Calculated properties

Q: What does RPBE ΔSCF on r2SCAN+rVV10 geometries give for a surface Ru atom (bonded to 9 Ru, and to Cl of the adsorbate; 1.2 Å below the adsorbate-free surface's top heavy atom; one of 2 alike) beside reacted PCl3 (split into ClP (on O and Ru) and 2 × Cl (on Ru)) on Ru(0001), with a quarter layer of O in hcp hollows (2×2) (coverage 0.99 per nm²) (remark: its lab check passed, but had no case like this; other products may be lower)?
A: The core-level Ru 3d5/2 binding energy (from the Fermi level, calibrated to one measured line) is 279.58 eV and the core-level Ru 3d5/2 binding-energy shift (relative to the substrate's own line) is -0.42 eV.

Q: What does RPBE ΔSCF on r2SCAN+rVV10 geometries give for a surface Ru atom (bonded to 6 Al and 4 Ru, and to Cl of the adsorbate; level with the adsorbate-free surface's top heavy atom; one of 3 alike) beside reacted MoOCl4 (split into Cl3MoO (on Al and Ru) and Cl (on Al and Ru)) on bare RuAl(110) (coverage 1.00 per nm²) (remark: its lab check passed, but had no case like this; its calibration, in a metal, may not carry over; other products may be lower)?
A: The core-level Ru 3d5/2 binding energy (from the Fermi level, calibrated to one measured line) is 278.66 eV.